DFT results

## CsPbBr3 (space group Amm2), +2.4% uniaxial strain along [010], other dimensions held
HSE06@PBE results
calculated band gap: 2.41 eV